Calculated properties

ωB97X-D3(BJ) run on the product complex of the gas-phase ligand exchange TiH2Cl2 + SiH4 → TiH3Cl + SiH3Cl, singlet finished: Si-Cl distance (bond that the reaction forms) = 2.10 Å, Si-Cl Mayer bond order (bond that the reaction forms) = 0.98